DFT results

beta-gallium sesquioxide in C2/m, #12, Ta_Ga, charge +1, spin 1/2, on the Ga site with 6 O at a mean 2.00 Å, about Cs symmetry, nucleus: Ga with 4 O at 1.82 to 1.90 Å, 3.38 Å from the atom with the most spin by r2SCAN on HSE06 geometries (remark: sensitive to the k-mesh; the isotropic part lacks core polarization; in a test radical the isotropic part was over 25% off the all-electron value) -> ⁶⁹Ga isotropic hyperfine coupling 24.9 MHz, dipolar hyperfine coupling T(⁶⁹Ga) (A∥ = A_iso + 2T) 0.58 MHz
wurtzite GaN in P63mc, Fe on Ga's site next to Li on Ga's site, charge -2, spin 5/2, about Cs symmetry, nucleus: Ga with 4 N at 1.88 to 1.98 Å, 3.15 Å from the atom with the most spin, mean of 2 alike by HSE06 (remark: the isotropic part lacks core polarization) -> ⁶⁹Ga isotropic hyperfine coupling 5.88 MHz, dipolar hyperfine coupling T(⁶⁹Ga) (A∥ = A_iso + 2T) 0.84 MHz
gallium monoarsenide, Ga_As–B_Ga, charge -1, spin 1/2, about Cs symmetry, nucleus: Ga with 1 Ga at 2.43 Å and 3 As at 2.48 to 2.50 Å, 2.43 Å from the atom with the most spin by r2SCAN on HSE06 geometries (remark: rough, as it's sensitive to the k-mesh; the isotropic part lacks core polarization; in a test radical the isotropic part was over 25% off the all-electron value) -> ⁶⁹Ga isotropic hyperfine coupling -40.7 MHz, dipolar hyperfine coupling T(⁶⁹Ga) (A∥ = A_iso + 2T) 0.25 MHz
zinc-blende GaP in F-43m, Si on Ga's site next to interstitial H, charge +1, spin 1/2, about C3v symmetry, nucleus: Ga with 4 P at 2.35 to 2.36 Å, 5.68 Å from the atom with the most spin, mean of 3 alike by HSE06 (remark: this charge is never the stable one; the isotropic part lacks core polarization) -> ⁶⁹Ga isotropic hyperfine coupling 30.9 MHz, dipolar hyperfine coupling T(⁶⁹Ga) (A∥ = A_iso + 2T) 2.21 MHz